Calculated properties

amorphous HfO2 with 6.7 OH per 100 Å² of surface, HfCl4 adsorbed on a full inhibitor layer of isopropanol (bound by iPrOH + OH* → C3H7O* + H2O; 5.0 per nm²), surface cell area 1.19 nm², p = 10 Pa | transition-state theory on ωB97M-V//r2SCAN+rVV10 (remark: not checked against measurements; one patch of a glass that a learned potential made; with estimated vibrations) | log10(equilibrium coverage) of the molecularly adsorbed species at 250 °C, as a fraction of sites and with reactions neglected: -8.4
pristine (100) surface of TiN, tricarbonyl(trimethylenemethane)ruthenium adsorbed on a full inhibitor layer of 1,3-dimethylimidazol-2-ylidene (bound by IMe → C5H7N2* + ½ H2; 3.4 per nm²), less one molecule per cell,, surface cell area 1.78 nm², p = 10 Pa | transition-state theory on rev-vdW-DF2//r2SCAN+rVV10 (remark: not checked against measurements; with estimated vibrations) | log10(equilibrium coverage) of the molecularly adsorbed species at 250 °C, as a fraction of sites and with reactions neglected: -9.2
clean (0001) surface of ruthenium, bis(cyclopentadienyl)nickel adsorbed on a full inhibitor layer of aniline (bound by aniline → C6H6N* + ½ H2; 1.9 per nm²), less one molecule per cell,, surface cell area 1.57 nm², p = 10 Pa | transition-state theory on rev-vdW-DF2//r2SCAN+rVV10 (remark: not checked against measurements; with estimated vibrations) | log10(equilibrium coverage) of the molecularly adsorbed species at 250 °C, as a fraction of sites and with reactions neglected: 0.0
amorphous SiO2 with 4.1 OH per 100 Å² of surface, dicarbonyl(cyclopentadienyl)(ethyl)ruthenium adsorbed on a full inhibitor layer of acetic acid (bound by AcOH + OH* → C2H3O2* + H2O; 3.4 per nm²), less one molecule per cell,, surface cell area 1.45 nm², p = 10 Pa | transition-state theory on rev-vdW-DF2//r2SCAN+rVV10 (remark: not checked against measurements; one patch of a glass that a learned potential made; the slab has a lower form; with estimated vibrations) | log10(equilibrium coverage) of the molecularly adsorbed species at 250 °C, as a fraction of sites and with reactions neglected: -8.9
clean (110) surface of molybdenum, (tert-butylimido)tris(dimethylamido)tantalum adsorbed on a full inhibitor layer of aniline (bound by aniline → C6H6N* + ½ H2; 2.6 per nm²), surface cell area 1.54 nm², p = 10 Pa | transition-state theory on optB88-vdW//r2SCAN+rVV10 (remark: not checked against measurements; with estimated vibrations) | log10(equilibrium coverage) of the molecularly adsorbed species at 250 °C, as a fraction of sites and with reactions neglected: -6.0
bare amorphous Al2O3, bis(cyclopentadienyl)ruthenium adsorbed, 1.11 nm² cell, gas at 10 Pa | transition-state theory on optB88-vdW//r2SCAN+rVV10 (remark: not checked against measurements; includes a rearrangement of the surface; one patch of a glass that a learned potential made) | log10(equilibrium coverage) of the molecularly adsorbed species at 250 °C, as a fraction of sites and with reactions neglected: -1.1
clean (110) surface of tungsten, Mo(C6H6)2 adsorbed on a full inhibitor layer of butanethiol (bound by BuSH → C4H9S* + ½ H2; 6.1 per nm²), less one molecule per cell,, surface cell area 1.48 nm², p = 10 Pa | transition-state theory on r2SCAN+rVV10 (remark: not checked against measurements; a structure isn't fully relaxed; the reference layer relaxed to a lower form; with estimated vibrations) | log10(equilibrium coverage) of the molecularly adsorbed species at 250 °C, as a fraction of sites and with reactions neglected: -8.3
bare Cu(100), tricarbonyl(trimethylenemethane)ruthenium adsorbed on a full inhibitor layer of aniline (bound by aniline → C6H6N* + ½ H2; 3.9 per nm²), less one molecule per cell,, 1.01 nm² cell, gas at 10 Pa | transition-state theory on r2SCAN+rVV10 (remark: not checked against measurements; with estimated vibrations) | log10(equilibrium coverage) of the molecularly adsorbed species at 250 °C, as a fraction of sites and with reactions neglected: -8.1